MGGAC predicts that Na2GeN2 in C2/m has a calculated electronic band gap of 1.01 eV.
N12 gives ZnHg2Cd2Se5 in I-4m2 (ε_[001] = -2%, uniaxial) a calculated electronic band gap of 0.00 eV.
PBEsol+D3(BJ) gives Bi4InAlSe8 in P2/m (+2% strain along [100], no Poisson relaxation) a calculated electronic band gap of 0.00 eV.
LC-ωPBE gives SnTi2Ca2O8 in C2/m a calculated electronic band gap of 10.38 eV.
r²SCAN predicts that NiPdPtMn in P2/m has a calculated electronic band gap of 0.00 eV.
PBEsol predicts that ordered Hf0.5Ti1.5Ge in P-3m1 has a calculated electronic band gap of 0.00 eV.
HSE06 predicts that ZnMo2C in R-3m (in the Cr2ZnC lattice) has a calculated electronic band gap of 0.00 eV.
r²SCAN gives PdPtFeMn in Imm2 a calculated electronic band gap of 0.00 eV.
GLLB-SC gives Ga4SiC4 in P6_3mc (-0.75% isotropic strain within the (0001) plane) a calculated electronic band gap of 1.55 eV.
optB86b-vdW gives CuAg4Ba2Ge3 in P-4m2 (+1% isotropic strain within the (001) plane) a calculated electronic band gap of 0.00 eV.
DSH gives C4H4O2 in P-1 (2 GPa) a calculated electronic band gap of 7.12 eV.
HSE06 predicts that Al2NiCo2 in R3m has a calculated electronic band gap of 0.00 eV.
HSE06+D3(BJ) predicts that C6Cl2N2S4 in P2_1/c has a calculated electronic band gap of 1.33 eV.
LDA gives AlGa4N2P3 in R3m a calculated electronic band gap of 0.00 eV.
Experiment gives NbS2 (2H, P63/mmc) at ambient pressure a band gap of 0 eV (a metal, no gap). HSE06+D3(BJ) gives 3R-NbS2 (4 GPa) a calculated electronic band gap of 0.00 eV.
In experiments on unstrained CrSi2 (P6222), the band gap is 0.3 eV (approximate value). GW (G0W0 from PBE) gives C40 CrSi2 in P6_222 (ε_[0001] = +1%, uniaxial) a calculated electronic band gap of 0.52 eV.